crystal, space group, system, theory, remark, result
ordered Mg0.5Zn0.5O, "Pmc2_1, No. 26", "ruthenium substitutional on zinc, ordered alloy", HSE06, less sure for a partly filled d or f shell; the host's gap may be too narrow, charge-state transition level (2+/3+) referenced to the VBM 0.38 eV; charge-state transition level (2+/3+) under the CBM 3.48 eV; charge-state transition level (1+/2+) referenced to the VBM 1.95 eV; charge-state transition level (1+/2+) under the CBM 1.92 eV; charge-state transition level (0/1+) referenced to the VBM 2.61 eV; charge-state transition level (0/1+) under the CBM 1.25 eV
aluminium nitride (AlN), -, "boron-hydrogen pair (B_Al–H_i), total magnetic moment 0 μB for q = +1 and 1 μB for q = 0", DD-r2SCAN, one charge is never the lowest (negative U), charge-state transition level (0/1+) referenced to the VBM 4.84 eV; charge-state transition level (0/1+) under the CBM 1.81 eV
tetragonal strontium titanium oxide, -, "rhenium substitutional on titanium, total magnetic moment 0 μB for q = +3 and 1 μB for q = +2", DD-r2SCAN, depends on the cell's size; may include a distortion of the host itself, charge-state transition level (2+/3+) referenced to the VBM 2.21 eV; charge-state transition level (2+/3+) under the CBM 1.55 eV
t-tellurium, -, interstitial arsenic atom, HSE06, "an unsure finite-size correction; a lower state may be missing; spin-orbit coupling matters here, and is left out; a charge may not be stable; this method missed its lab check", charge-state transition level (1+/3+) referenced to the VBM 0.07 eV; charge-state transition level (1+/3+) under the CBM 0.55 eV; charge-state transition level (0/1+) under the CBM 0.24 eV; charge-state transition level (1−/0) under the CBM 0.18 eV
zinc-blende ZnS, -, hydrogen substitutional on sulfur, r2SCAN with HSE06 band edges, the host's gap may be too narrow; this method missed its lab check, charge-state transition level (1−/1+) referenced to the VBM 2.47 eV; charge-state transition level (1−/1+) under the CBM 0.91 eV
rutile GeO2, P42/mnm, "vacancy of O, net spin 0 μB at charge +2 and 1 μB at charge +1", HISS, one charge is never the lowest (negative U); this method missed its lab check, charge-state transition level (1+/2+) referenced to the VBM 3.63 eV; charge-state transition level (1+/2+) under the CBM 1.41 eV
ordered Ga0.125Al0.875N, "Cm, No. 8", "magnesium substitutional on gallium, ordered alloy", DD-RSH-CAM, this method missed its lab check, charge-state transition level (0/1+) referenced to the VBM 0.47 eV; charge-state transition level (0/1+) under the CBM 5.52 eV
α-quartz silicon dioxide, -, "carbon-fluorine pair (C_Si–F_O), spin state with total moment 1 μB for defect charge 0 and 0 μB for defect charge -1, metastable form of the defect at charge -1", HSE06, it has rearranged away from the named sites, charge-state transition level (1−/0) referenced to the VBM 6.50 eV; charge-state transition level (1−/0) under the CBM 1.32 eV